InGaZnO4 in the amorphous phase, 14 non-hydroxyl O atoms (those within 4 Å of the defect) at interstitial H (charge +1; as a hydroxyl; nearest metals Zn at 2.3 Å, Ga at 2.4 Å, Zn at 2.8 Å, In at 3.0 Å and Ga at 3.1 Å)
functional: r2SCAN
remark: not checked against measurements; a learned potential made the glass; the structure isn't a minimum in HSE06; includes a lasting rearrangement of the glass; without the cell's charged background, about 0.2 eV higher per unit of positive charge
average initial-state O 1s core-level binding energy shift relative to the same atoms in the defect-free structure: 0.13 eV